First-principles data

GGA-PBEsol run on Si monomer on bare GaAs(110) (remark: the same calculation in r2SCAN+rVV10 missed its lab check on barriers; the adatom is metastable, as it's lower once it enters or rearranges the surface) finished: adatom migration barrier for hopping in the most favourable direction = 0.568 eV, surface migration energy by the hopping mechanism, second easiest direction = 0.933 eV
HSE06//r²SCAN+rVV10 run on isolated Mg adatom on the 4H SiC(0001) surface in which each top Si atom carries a single H (remark: the same calculation in r2SCAN+rVV10 missed its lab check on barriers; a barrier under about 0.01 eV isn't resolved) finished: adatom migration barrier for hopping in the most favourable direction = 0.004 eV
GGA-PBEsol run on a single Cu adatom on Pt(111) under 3% of biaxial tension (remark: not checked against measurements) finished: adatom migration barrier for hopping in the most favourable direction = 0.205 eV
RPBE run on one adsorbed Co atom on a (0001)-oriented Ti substrate compressed by 1.5% along both in-plane directions (remark: not checked against measurements; functionals disagree on its spin) finished: adatom migration barrier for hopping in the most favourable direction = 0.222 eV
GGA-PBEsol run on single adatom of Pd on a one-layer-thick MoSe2 sheet (remark: the same calculation in r2SCAN+rVV10 missed its lab check on barriers) finished: adatom migration barrier for hopping in the most favourable direction = 0.489 eV
RPBE run on individual Mn atom on the (100) surface of Au (remark: the same calculation in r2SCAN+rVV10 missed its lab check on barriers) finished: adatom migration barrier for hopping in the most favourable direction = 0.735 eV, adatom–substrate atom exchange barrier = 0.090 eV
rev-vdW-DF2 run on a single Mn adatom on bare CoSi2(111), ending in a Si-Co-Si trilayer (remark: the same calculation in r2SCAN+rVV10 missed its lab check on barriers) finished: adatom migration barrier for hopping in the most favourable direction = 1.273 eV
RPBE run on lone V ad-atom directly on TaC(100), with no layer in between (remark: the same calculation in r2SCAN+rVV10 missed its lab check on barriers) finished: adatom migration barrier for hopping in the most favourable direction = 0.254 eV
r²SCAN+rVV10 run on single Co adatom on one pseudomorphic layer of Rh grown on Cu(111) (remark: not checked against measurements; the slab's magnetism may be an artefact; the added element's arrangement is assumed) finished: adatom migration barrier for hopping in the most favourable direction = 0.075 eV
RPBE run on individual nitrogen atom on otherwise adsorbate-free NiSi(010) (Pnma indexing, smallest lattice constant b) (remark: the same calculation in r2SCAN+rVV10 missed its lab check on barriers; probably depends on the cell's size; the thin slab distorts; the surface is metastable, as it has a lower form) finished: adatom migration barrier for hopping in the most favourable direction = 1.591 eV, surface migration energy by the hopping mechanism, second easiest direction = 1.787 eV
rev-vdW-DF2 run on isolated Ru adatom on a 1T-PtSe2 monolayer (remark: the same calculation in r2SCAN+rVV10 missed its lab check on barriers) finished: adatom migration barrier for hopping in the most favourable direction = 0.895 eV
GGA-PBEsol run on a single Co adatom on Ta(110) with Bi in a quarter of its top layer (remark: not checked against measurements; the adatom is metastable, as it's lower once it enters or rearranges the surface; it may sink or react before it hops; probably depends on the cell's size; functionals disagree on its spin; the added element's arrangement is assumed) finished: adatom migration barrier for hopping in the most favourable direction = 1.184 eV, adatom–substrate atom exchange barrier = 0.172 eV
GGA-PBEsol run on isolated W adatom on Al(111) with 25% Ag in the top layer (remark: not checked against measurements; the adatom is metastable, as it's lower once it enters or rearranges the surface; functionals disagree on its spin; the added element's arrangement is assumed) finished: adatom migration barrier for hopping in the most favourable direction = 0.204 eV
GGA-PBEsol run on a single Os adatom on Zn(0001) (remark: the same calculation in r2SCAN+rVV10 missed its lab check on barriers; the adatom is partly embedded, or the surface buckles under it) finished: adatom migration barrier for hopping in the most favourable direction = 1.105 eV
RPBE run on individual Au atom on the (100) surface of Rh (remark: the same calculation in r2SCAN+rVV10 missed its lab check on barriers) finished: adatom migration barrier for hopping in the most favourable direction = 0.467 eV
GGA-PBEsol run on individual Sb atom on the (111) surface of Ir (remark: the same calculation in r2SCAN+rVV10 missed its lab check on barriers) finished: adatom migration barrier for hopping in the most favourable direction = 0.301 eV